DFT (r2SCAN) gives a neutral Cd monovacancy in CdSnAs2 (cadmium tin diarsenide) [P-4m2] (32-atom supercell, referenced to the pure elements) (remark: doubtful) a defect formation energy of 2.02 eV.
DFT (PBEsol) predicts that a (010)-oriented surface of ZrGeO4 (zirconium orthogermanate) [P2_1/c] (7.0 Å thick layer) has a surface energy of 1.14 J/m2.
DFT (r2SCAN) gives Ir7NiSn4 [C2/m] a density of states within about 0.4 eV of the Fermi level of 0.588 states/eV per atom.
DFT-LDA predicts that CaPt2Ga2 (100) [I4/mmm] (8.2 Å thick layer) has a work function of 4.12 eV.